Relaxed structures from a DFT study of these cases:
- an O vacancy with 2 N in place of 2 O beside it near the interface of amorphous SiO2 on β-Ga2O3(-201)
- an O vacancy near the interface of amorphous SiO2 on β-Ga2O3(-201)

They can include metastable forms and reference structures, such as a clean host or a free molecule. Learned potentials proposed many of the starting structures, and made any amorphous part.

A periodic cell (Ga60N2O153Si33, charge +5, net moment 1 μB), relaxed in r2SCAN:
248
Lattice="10.5862 0 0 0.3246 10.5813 0 0 0 27.0751" pbc="T T T"
Ga 8.046 0.557 0.324
Ga 4.132 6.804 0.318
Ga 10.353 2.856 0.534
Ga 1.808 4.757 0.649
O 9.812 1.098 0.835
O 3.561 5.138 0.922
O 5.856 7.134 0.921
O 8.097 9.371 0.881
O 9.012 6.5 1.011
O 2.088 0.362 1.228
O 1.486 3.038 1.16
Ga 6.423 8.806 1.223
O 10.798 8.865 1.234
O 6.976 1.604 1.371
O 3.076 7.982 1.363
O 4.178 2.377 1.516
O 9.163 3.819 1.517
O 6.343 4.473 1.464
O 5.183 10.091 1.465
O 0.892 5.956 1.667
Ga 0.183 0.06 2.232
Ga 7.528 3.21 2.172
Ga 9.092 8.426 2.228
Ga 5.438 1.095 2.345
Ga 4.614 4.196 2.258
Ga 6.688 6.106 2.322
Ga 3.563 9.585 2.339
Ga 1.503 7.538 2.384
Ga 2.413 2.071 2.467
Ga 9.76 5.432 2.474
O 7.267 7.97 2.954
O 9.585 10.021 3.238
O 0.794 1.49 3.347
O 5.74 2.82 3.348
O 1.783 9.302 3.282
O 3.563 0.774 3.409
O 3.074 3.634 3.429
O 8.041 5.296 3.427
O 10.122 7.272 3.38
O 5.184 5.656 3.456
O 8.515 2.29 3.63
O 6.422 0.076 3.655
O 0.18 4.367 3.714
O 4.585 8.559 3.656
O 2.374 6.522 3.759
Ga 8.116 0.577 4.119
Ga 10.22 2.691 4.159
Ga 1.885 4.809 4.186
Ga 4.092 6.892 4.211
Ga 6.273 8.99 4.218
Ga 5.7 3.031 5.134
Ga 1.644 9.382 5.149
Ga 10.02 7.297 5.234
Ga 3.489 0.936 5.266
Ga 7.848 5.222 5.263
O 7.331 3.547 5.846
O 3.291 9.847 5.835
O 5.163 1.41 5.863
O 9.534 5.645 5.882
O 1.102 7.764 5.852
O 0.49 10.576 5.93
O 7.995 0.693 5.998
O 6.672 6.425 6.016
O 8.819 8.497 5.961
O 2.333 2.134 6.066
O 10.149 2.794 6.05
O 1.76 4.895 6.071
O 3.928 6.994 6.069
O 6.104 9.163 6.056
O 4.682 4.064 6.343
Ga 9.508 10.013 6.925
Ga 6.207 0.311 7.045
Ga 0.776 1.508 6.969
Ga 8.425 2.427 7.047
Ga 2.148 6.646 7.026
Ga 10.539 4.557 7.11
Ga 5.144 5.882 7.098
Ga 7.315 7.93 7.079
Ga 4.336 8.829 7.066
Ga 2.847 3.662 7.154
O 9.663 1.114 8.004
O 6.83 1.888 8.028
Ga 5.561 3.172 7.99
O 8.986 3.953 8.131
O 3.317 5.416 8.088
O 0.609 6.096 8.141
O 5.528 7.601 8.066
O 2.82 8.153 8.09
O 7.712 9.703 8.071
O 4.934 10.378 8.123
O 1.13 3.327 8.17
O 8.336 6.867 8.292
O 10.492 9.007 8.286
O 1.736 0.508 8.374
O 6.136 4.841 8.399
O 3.891 2.653 8.451
Ga 10.018 7.311 8.848
Ga 1.676 9.322 8.802
Ga 7.861 5.185 8.898
Ga 3.459 0.955 9.016
Ga 10.129 0.636 9.7
Ga 3.088 5.581 9.908
Ga 5.299 7.793 9.895
Ga 7.467 9.925 9.909
Ga 0.976 3.443 10.04
O 4.761 6.104 10.432
O 6.992 8.213 10.44
O 1.111 9.771 10.552
O 9.092 10.415 10.596
O 0.386 1.864 10.721
O 2.66 3.949 10.669
O 7.886 5.444 10.722
O 2.028 6.891 10.713
O 9.9 7.415 10.73
O 4.136 8.962 10.663
O 3.161 1.186 10.842
O 5.97 0.355 10.898
O 10.426 4.608 10.989
O 6.14 3.606 11.21
Ga 8.007 7.116 11.579
Ga 0.558 6.233 11.695
Ga 10.194 9.205 11.693
N 7.224 3.122 11.838
Ga 2.768 8.298 11.826
Ga 5.476 5.257 11.875
Ga 4.611 10.439 11.936
Ga 1.476 0.736 11.964
Ga 8.823 4.296 11.98
Ga 3.49 2.827 12.115
Ga 6.447 1.458 12.305
O 8.671 8.609 12.583
O 6.433 6.535 12.691
O 2.902 9.96 12.675
O 10.422 0.138 12.783
O 4.717 1.586 12.846
O 0.822 7.929 12.836
O 1.909 2.321 13.017
O 4.207 4.431 12.972
O 1.463 5.19 13.015
O 3.745 7.188 12.98
O 8.995 5.915 13.08
O 5.706 9.392 13.234
O 9.624 3.028 13.315
O 7.561 0.651 13.595
Ga 9.305 1.247 13.617
Ga 0.782 3.601 13.707
Ga 7.478 9.414 13.677
Ga 3.079 5.711 13.794
Ga 5.4 7.658 13.811
Si 8.506 6.617 14.529
Si 0.676 7.944 14.48
O 7.373 7.803 14.664
O 9.851 7.394 15.034
O 1.024 9.419 15.009
O 1.724 6.826 15.055
O 0.668 4.237 15.426
O 4.698 7.245 15.424
N 7.939 5.325 15.516
O 9.389 0.555 15.565
O 7.664 2.561 15.815
O 3.108 5.113 15.841
Si 1.458 5.492 16.017
Si 0.622 10.472 16.152
Si 7.218 4.035 16.326
O 5.616 4.154 16.277
O 1.233 1.18 16.353
Si 8.145 1.169 16.526
O 3.306 2.752 16.612
Si 4.076 4.138 16.794
Si 4.733 8.042 16.801
O 6.939 0.182 16.884
O 3.83 9.412 16.882
O 6.287 8.405 17.162
Si 2.139 2.001 17.449
O 0.82 5.997 17.369
O 0.423 9.635 17.482
O 8.936 1.605 17.851
O 7.804 4.037 17.991
O 4.097 7.167 18.019
Si 6.713 9.683 18.044
O 4.082 4.621 18.331
O 2.953 1.028 18.413
O 1.248 2.989 18.371
Si 3.751 10.079 18.384
O 6.287 6.061 18.747
O 9.021 6.24 18.653
Si 10.658 6.282 18.782
O 5.334 10.08 18.847
Si 8.383 2.658 18.926
Si 4.659 6.011 18.98
Si 0.896 9.246 19.001
O 7.958 9.418 19.039
Si 7.707 5.443 19.086
O 2.5 9.368 19.172
O 0.507 7.717 19.29
O 6.992 2.191 19.554
O 9.629 3.052 19.818
Si 0.61 3.528 19.778
O 0.576 5.139 19.777
O 10.469 10.159 19.887
Si 8.93 9.767 20.311
O 7.709 4.801 20.532
O 4.225 6.181 20.501
O 7.955 0.423 21.098
Si 6.805 1.537 21.065
O 1.353 3.069 21.101
O 5.322 0.95 21.186
O 9.063 8.518 21.32
O 3.203 10.335 21.732
Si 7.162 4.325 22.021
O 7.201 2.712 22.093
Si 4.297 5.673 22.059
Si 4.052 0.828 22.186
O 5.622 4.747 22.162
O 3.458 2.305 22.358
Si 2.264 3.369 22.418
O 2.945 4.837 22.384
O 0.848 8.801 22.554
Si 9.795 8.64 22.776
Si 2.113 9.793 22.863
O 8.179 4.979 23.066
O 4.483 6.922 23.055
O 1.147 0.582 23.414
O 9.218 9.999 23.462
O 4.649 0.38 23.618
O 9.31 7.335 23.596
O 1.34 3.144 23.754
O 3.056 9.195 24.029
Si 8.244 6.215 24.117
O 6.734 6.691 24.332
Si 0.799 1.768 24.419
Si 5.205 7.167 24.508
O 9.797 1.635 24.713
Si 4.379 9.908 24.673
Si 8.931 0.234 24.848
O 5.423 8.73 24.952
O 7.608 0.659 25.645
O 8.754 5.695 25.55
O 4.269 6.51 25.634
O 1.465 1.518 25.91
O 9.93 9.717 25.875
O 3.674 0.105 26.056
O 0.24 7.222 26.261
O 1.809 9.404 26.331
Si 2.183 0.243 26.643
Si 0.374 8.776 26.639
O 0.202 4.609 26.665
Si 9.819 6.004 26.696

A periodic cell (Ga60N2O153Si33, charge +6), relaxed in r2SCAN:
248
Lattice="10.5862 0 0 0.3246 10.5813 0 0 0 27.0751" pbc="T T T"
Ga 8.035 0.553 0.335
Ga 4.112 6.813 0.34
Ga 10.326 2.852 0.55
Ga 1.79 4.743 0.639
O 9.799 1.092 0.834
O 3.535 5.142 0.901
O 5.84 7.13 0.925
O 8.078 9.365 0.875
O 9.011 6.481 0.993
O 2.06 0.343 1.23
O 1.442 3.047 1.188
Ga 6.402 8.809 1.242
O 10.781 8.858 1.237
O 6.967 1.61 1.361
O 3.042 7.989 1.353
O 4.122 2.369 1.478
O 9.131 3.819 1.525
O 6.327 4.472 1.465
O 5.151 10.079 1.455
O 0.864 5.953 1.658
Ga 0.18 0.07 2.245
Ga 7.51 3.195 2.212
Ga 4.564 4.095 2.213
Ga 9.065 8.45 2.248
Ga 5.355 1.153 2.257
Ga 2.466 2.07 2.433
Ga 6.631 6.11 2.353
Ga 1.471 7.544 2.381
Ga 3.541 9.591 2.357
Ga 9.726 5.427 2.483
O 7.235 7.981 2.962
O 9.56 10.034 3.239
O 0.805 1.496 3.344
O 5.8 2.858 3.347
O 1.749 9.292 3.286
O 3.531 0.73 3.428
O 7.998 5.29 3.435
O 5.135 5.624 3.436
O 10.077 7.264 3.381
O 3.054 3.631 3.468
O 6.368 0.109 3.623
O 8.518 2.289 3.646
O 0.145 4.379 3.732
O 4.554 8.536 3.653
O 2.335 6.522 3.755
Ga 8.065 0.583 4.105
Ga 10.229 2.679 4.159
Ga 1.861 4.803 4.191
Ga 4.061 6.869 4.208
Ga 6.224 9.03 4.208
Ga 5.679 3.03 5.113
Ga 1.617 9.37 5.149
Ga 9.99 7.279 5.239
Ga 3.457 0.929 5.262
Ga 7.815 5.2 5.274
O 1.072 7.751 5.849
O 3.257 9.841 5.848
O 5.128 1.425 5.884
O 7.295 3.534 5.887
O 9.492 5.634 5.903
O 0.451 10.556 5.93
O 7.956 0.667 5.995
O 8.786 8.457 5.997
O 2.299 2.125 6.065
O 10.115 2.791 6.058
O 1.731 4.899 6.078
O 6.643 6.391 6.051
O 3.898 6.985 6.071
O 6.073 9.15 6.055
O 4.648 4.06 6.326
Ga 0.739 1.493 6.949
Ga 9.471 9.99 6.927
Ga 6.184 0.286 7.035
Ga 2.113 6.643 7.037
Ga 8.398 2.404 7.057
Ga 2.812 3.658 7.137
Ga 10.502 4.55 7.116
Ga 5.102 5.863 7.11
Ga 7.28 7.902 7.098
Ga 4.301 8.815 7.064
Ga 5.524 3.123 7.9
O 9.626 1.1 7.999
O 6.805 1.856 8.043
O 3.3 5.417 8.099
O 0.572 6.088 8.144
O 5.498 7.583 8.074
O 2.782 8.154 8.095
O 7.666 9.678 8.087
O 4.905 10.362 8.126
O 1.103 3.325 8.153
O 8.959 3.929 8.183
O 10.444 8.973 8.286
O 1.685 0.506 8.361
O 3.858 2.65 8.437
O 6.074 4.778 8.427
O 8.27 6.818 8.371
Ga 1.619 9.32 8.787
Ga 7.788 5.13 8.926
Ga 9.971 7.284 8.86
Ga 3.411 0.951 8.966
Ga 10.084 0.678 9.708
Ga 3.132 5.57 9.924
Ga 5.308 7.773 9.901
Ga 7.426 9.946 9.924
Ga 0.968 3.461 9.998
O 4.818 6.064 10.446
O 6.989 8.218 10.464
O 1.058 9.811 10.537
O 2.646 3.941 10.644
O 9.057 10.422 10.581
O 0.336 1.92 10.724
O 2.061 6.898 10.703
O 4.13 8.925 10.67
O 3.112 1.177 10.802
O 7.609 5.304 10.844
O 9.848 7.395 10.751
O 5.926 0.39 10.93
O 10.475 4.735 10.897
Ga 8.005 7.168 11.646
Ga 0.619 6.291 11.723
Ga 10.164 9.245 11.688
N 8.065 2.766 11.839
Ga 5.726 5.256 11.812
Ga 2.766 8.269 11.85
Ga 4.518 10.412 11.869
Ga 1.427 0.742 11.951
Ga 9.021 4.435 11.97
Ga 3.43 2.827 12.053
O 6.864 3.02 12.102
Ga 6.241 1.229 12.543
O 8.669 8.674 12.607
O 2.852 9.947 12.65
O 6.455 6.614 12.731
O 10.377 0.186 12.77
O 4.374 4.385 12.789
O 0.835 7.943 12.825
O 4.526 1.536 12.893
O 1.882 2.327 12.996
O 1.553 5.162 13.002
O 9.03 5.995 13.046
O 3.776 7.181 12.982
O 5.748 9.457 13.25
O 9.651 3.112 13.464
Ga 9.27 1.312 13.601
O 7.532 0.659 13.705
Ga 3.21 5.638 13.736
Ga 0.852 3.609 13.795
Ga 5.399 7.719 13.828
Ga 7.522 9.399 13.799
Si 0.706 7.965 14.486
Si 8.533 6.595 14.601
O 7.411 7.809 14.718
O 1.767 6.864 15.037
O 9.886 7.408 15.032
O 1.045 9.453 14.979
O 4.709 7.299 15.428
O 0.747 4.268 15.475
N 8.011 5.302 15.498
O 9.405 0.56 15.552
O 3.198 5.126 15.729
O 7.69 2.552 15.797
Si 1.547 5.547 16.005
Si 0.639 10.494 16.136
O 5.662 4.109 16.224
O 1.246 1.206 16.339
Si 7.283 4.059 16.274
Si 8.169 1.178 16.521
O 3.296 2.792 16.572
Si 4.134 4.14 16.736
Si 4.75 8.082 16.811
O 6.961 0.189 16.873
O 3.85 9.453 16.881
O 6.303 8.432 17.169
Si 2.151 2.034 17.433
O 0.949 6.031 17.383
O 0.454 9.645 17.462
O 8.961 1.608 17.848
O 7.832 4.042 17.973
O 4.113 7.203 18.023
Si 6.731 9.71 18.046
O 4.112 4.654 18.262
O 2.988 1.076 18.394
O 1.259 3.006 18.367
Si 3.773 10.124 18.381
O 9.076 6.241 18.609
O 6.322 6.08 18.711
Si 10.712 6.298 18.765
Si 8.403 2.674 18.908
Si 4.697 6.026 18.944
O 5.355 10.117 18.85
Si 7.747 5.456 19.036
Si 0.92 9.268 18.986
O 7.977 9.439 19.037
O 2.521 9.418 19.169
O 0.538 7.738 19.284
O 7.014 2.197 19.543
O 9.642 3.069 19.813
Si 0.621 3.544 19.771
O 0.603 5.155 19.775
O 10.489 10.176 19.873
Si 8.953 9.785 20.3
O 7.73 4.835 20.498
O 4.259 6.163 20.472
O 7.981 0.434 21.102
Si 6.837 1.552 21.053
O 1.363 3.08 21.098
O 5.351 0.966 21.201
O 9.082 8.531 21.309
O 3.223 10.353 21.733
Si 7.194 4.346 21.979
Si 4.32 5.665 22.027
O 7.237 2.735 22.073
Si 4.071 0.847 22.181
O 5.651 4.757 22.158
O 3.473 2.321 22.361
Si 2.273 3.382 22.41
O 2.965 4.847 22.376
O 0.866 8.814 22.541
Si 9.815 8.653 22.757
Si 2.128 9.803 22.85
O 8.202 5.009 23.033
O 4.513 6.917 23.04
O 1.171 0.582 23.438
O 9.244 10.011 23.455
O 4.65 0.4 23.629
O 9.324 7.358 23.595
O 1.353 3.154 23.752
O 3.072 9.183 24.013
Si 8.27 6.226 24.094
O 6.752 6.692 24.343
Si 0.821 1.782 24.427
Si 5.226 7.175 24.49
O 9.816 1.635 24.727
Si 4.379 9.915 24.666
Si 8.953 0.235 24.841
O 5.44 8.74 24.927
O 8.761 5.693 25.53
O 7.617 0.655 25.636
O 4.273 6.559 25.634
O 1.484 1.532 25.918
O 9.912 9.711 25.884
O 3.668 0.076 26.06
O 0.243 7.217 26.257
O 1.786 9.418 26.309
Si 0.364 8.77 26.646
Si 2.179 0.248 26.652
O 0.186 4.595 26.655
Si 9.823 5.996 26.685

A periodic cell (Ga60N2O153Si33, charge +6), relaxed in r2SCAN:
248
Lattice="10.5862 0 0 0.3246 10.5813 0 0 0 27.0751" pbc="T T T"
Ga 8.059 0.544 0.338
Ga 4.135 6.802 0.353
Ga 10.367 2.83 0.532
Ga 1.822 4.734 0.626
O 9.824 1.076 0.828
O 3.563 5.131 0.915
O 5.871 7.123 0.915
O 8.108 9.356 0.878
O 9.038 6.457 0.978
O 2.08 0.339 1.218
O 1.477 3.04 1.184
Ga 6.428 8.803 1.228
O 10.8 8.845 1.226
O 3.068 7.986 1.35
O 6.997 1.612 1.355
O 5.178 10.077 1.432
O 4.156 2.365 1.475
O 9.17 3.803 1.504
O 6.364 4.463 1.457
O 0.896 5.95 1.636
Ga 0.214 0.063 2.238
Ga 7.55 3.191 2.21
Ga 4.601 4.086 2.217
Ga 5.388 1.147 2.251
Ga 6.673 6.104 2.34
Ga 9.095 8.451 2.252
Ga 3.572 9.588 2.342
Ga 2.5 2.065 2.43
Ga 1.494 7.539 2.374
Ga 9.765 5.414 2.464
O 7.271 7.97 2.953
O 9.598 10.031 3.236
O 0.845 1.487 3.336
O 5.839 2.857 3.346
O 1.782 9.288 3.276
O 3.568 0.723 3.418
O 8.042 5.277 3.414
O 5.172 5.621 3.419
O 10.121 7.259 3.364
O 3.092 3.618 3.471
O 6.412 0.101 3.6
O 8.565 2.283 3.631
O 4.591 8.533 3.635
O 0.187 4.368 3.709
O 2.367 6.512 3.742
Ga 8.102 0.582 4.101
Ga 10.274 2.671 4.156
Ga 1.898 4.793 4.186
Ga 4.096 6.865 4.186
Ga 6.262 9.025 4.193
Ga 5.736 3.026 5.12
Ga 1.666 9.376 5.14
Ga 10.044 7.284 5.225
Ga 3.509 0.928 5.256
Ga 7.881 5.202 5.258
O 1.125 7.755 5.84
O 3.308 9.838 5.837
O 5.184 1.412 5.861
O 7.361 3.536 5.86
O 9.561 5.635 5.879
O 0.511 10.565 5.923
O 8.008 0.684 5.985
O 10.184 2.787 6.048
O 6.701 6.405 6.004
O 3.95 6.977 6.047
O 8.848 8.486 5.952
O 6.125 9.162 6.037
O 2.358 2.118 6.077
O 1.774 4.885 6.07
O 4.711 4.053 6.333
Ga 9.529 10.004 6.911
Ga 6.231 0.304 7.037
Ga 0.797 1.494 6.957
Ga 8.454 2.417 7.044
Ga 2.171 6.637 7.007
Ga 4.36 8.819 7.044
Ga 2.868 3.648 7.146
Ga 10.569 4.549 7.113
Ga 5.175 5.866 7.08
Ga 7.346 7.919 7.052
Ga 5.584 3.156 7.941
O 9.684 1.105 7.991
O 6.856 1.876 8.032
O 5.56 7.592 8.035
O 9.021 3.94 8.133
O 3.346 5.403 8.061
O 0.642 6.093 8.146
O 2.855 8.134 8.089
O 7.737 9.691 8.056
O 4.953 10.363 8.12
O 1.164 3.328 8.183
O 8.361 6.862 8.286
O 10.516 9.003 8.289
O 1.74 0.498 8.384
O 6.163 4.818 8.402
O 3.92 2.647 8.452
Ga 1.703 9.3 8.796
Ga 7.892 5.178 8.886
Ga 10.042 7.303 8.853
Ga 3.476 0.949 9.005
Ga 10.188 0.63 9.677
Ga 5.342 7.808 9.85
Ga 3.1 5.582 9.86
Ga 7.523 9.912 9.895
Ga 1.018 3.438 10.05
O 4.791 6.102 10.369
O 7.033 8.204 10.425
O 1.162 9.749 10.563
O 9.139 10.427 10.582
O 0.422 1.856 10.718
O 2.708 3.96 10.682
O 7.965 5.409 10.713
O 2.079 6.888 10.725
O 9.945 7.411 10.738
O 4.19 8.943 10.683
O 3.18 1.164 10.842
O 6.01 0.362 10.871
O 10.503 4.611 11.03
O 6.122 3.778 11.508
Ga 8.033 7.1 11.586
Ga 0.615 6.245 11.721
Ga 10.228 9.207 11.684
Ga 2.805 8.29 11.827
N 7.117 3.219 11.918
Ga 4.626 10.438 11.921
Ga 1.507 0.723 11.965
Ga 8.896 4.366 12.024
Ga 3.485 2.862 12.145
Ga 5.102 5.656 12.079
Ga 6.456 1.4 12.313
O 8.699 8.628 12.56
O 6.462 6.614 12.712
O 2.942 9.937 12.692
O 10.456 0.139 12.785
O 4.735 1.617 12.82
O 3.86 7.088 12.93
O 0.871 7.923 12.862
O 1.915 2.321 13.021
O 4.17 4.442 13.089
O 1.509 5.218 13.065
O 8.995 5.961 13.085
O 9.642 3.043 13.291
O 5.756 9.455 13.257
O 7.611 0.682 13.569
Ga 9.363 1.258 13.641
Ga 0.809 3.623 13.717
Ga 7.548 9.438 13.678
Ga 5.51 7.742 13.919
Ga 3.064 5.776 13.988
Si 0.664 7.946 14.504
Si 8.489 6.585 14.595
O 7.395 7.855 14.69
O 9.843 7.398 15.047
O 1.013 9.423 15.025
O 1.714 6.828 15.113
O 0.672 4.22 15.445
O 4.59 7.282 15.402
N 7.928 5.321 15.516
O 9.37 0.556 15.562
O 7.619 2.553 15.809
O 3.082 5.121 15.927
Si 1.418 5.476 16.081
Si 0.597 10.468 16.174
O 5.592 4.128 16.291
Si 7.215 4.067 16.289
O 1.201 1.179 16.375
Si 8.109 1.175 16.52
O 3.277 2.74 16.623
Si 4.074 4.106 16.835
Si 4.649 8.038 16.819
O 6.92 0.158 16.866
O 3.745 9.402 16.91
O 6.208 8.403 17.136
O 0.757 5.994 17.406
Si 2.106 2.005 17.468
O 0.391 9.621 17.494
O 8.907 1.604 17.842
O 7.783 4.043 17.992
O 4.037 7.126 18.016
Si 6.668 9.671 18.024
O 2.911 1.035 18.442
O 1.222 3.01 18.379
O 4.075 4.582 18.376
Si 3.701 10.085 18.408
O 8.976 6.259 18.688
O 6.25 6.077 18.761
Si 10.606 6.287 18.826
O 5.295 10.075 18.837
Si 8.355 2.665 18.913
Si 4.629 5.994 18.994
Si 0.853 9.246 19.022
O 7.908 9.388 19.022
Si 7.666 5.434 19.077
O 2.456 9.376 19.205
O 0.479 7.717 19.324
O 6.969 2.177 19.541
O 9.599 3.035 19.824
Si 0.573 3.526 19.79
O 0.527 5.138 19.815
O 10.407 10.157 19.889
Si 8.869 9.745 20.298
O 7.662 4.781 20.522
O 4.191 6.18 20.515
Si 6.76 1.527 21.043
O 7.869 0.376 21.102
O 1.333 3.06 21.105
O 5.256 0.982 21.151
O 9.023 8.493 21.307
O 3.155 10.354 21.724
Si 7.128 4.301 22.006
O 7.166 2.689 22.085
Si 4.268 5.652 22.061
Si 4.013 0.836 22.172
O 5.587 4.724 22.172
O 3.419 2.303 22.414
Si 2.224 3.369 22.43
O 2.91 4.836 22.404
O 0.82 8.797 22.532
Si 9.769 8.621 22.75
Si 2.082 9.785 22.851
O 8.141 4.963 23.053
O 4.488 6.898 23.068
O 1.131 0.555 23.463
O 9.193 9.975 23.45
O 4.643 0.345 23.582
O 9.297 7.316 23.581
O 1.285 3.141 23.757
O 3.045 9.161 23.995
Si 8.245 6.19 24.102
Si 0.768 1.765 24.433
O 6.738 6.679 24.373
Si 5.209 7.154 24.513
Si 4.353 9.896 24.646
O 9.763 1.612 24.717
Si 8.919 0.201 24.836
O 5.403 8.72 24.949
O 8.771 5.657 25.526
O 7.591 0.61 25.648
O 4.261 6.523 25.651
O 1.429 1.532 25.931
O 9.913 9.691 25.869
O 3.643 0.104 26.014
O 0.251 7.204 26.235
O 1.788 9.412 26.301
Si 2.166 0.25 26.639
O 0.22 4.58 26.639
Si 0.369 8.755 26.635
Si 9.844 5.974 26.668
